First-principles data

Calculations on Ga_Al in wurtzite AlN (P63mc) with DD-RSH-CAM yield a dNN(Ga–N) at q = 0 of 1.94 Å and a displacement of Ga from the lattice site in charge state 0 of 0.00 Å. Calculations on Ga_Si in alpha-Si3N4 (on the 6c site with 4 N neighbours at a mean 1.73 Å) with HSE (remark: this charge state isn't settled) yield a dNN(Ga–N) at q = 0 of 1.84 Å, a displacement of Ga from the lattice site in charge state 0 of 0.07 Å, a dNN(Ga–N) at q = -1 of 1.86 Å, a displacement of Ga from the lattice site in charge state -1 of 0.03 Å, a dNN(Ga–N) at q = -3 of 1.86 Å and a displacement of Ga from the lattice site in charge state -3 of 0.05 Å. Calculations on Ga_Al in ordered In0.125Al0.875N (Cm) (an ordered alloy, on the 2a site with 4 N neighbours at a mean 1.91 Å) with HSE yield a dNN(Ga–N) at q = 0 of 1.94 Å and a displacement of Ga from the lattice site in charge state 0 of 0.01 Å. With DD-RSH-CAM, we obtain for Ga on B's site in Al7BN8 (Cm) (an ordered alloy) (remark: this charge state isn't settled) a dNN(Ga–N) at q = 0 of 1.95 Å, a displacement of Ga from the lattice site in charge state 0 of 0.06 Å, a dNN(Ga–N) at q = -2 of 1.95 Å and a displacement of Ga from the lattice site in charge state -2 of 0.05 Å.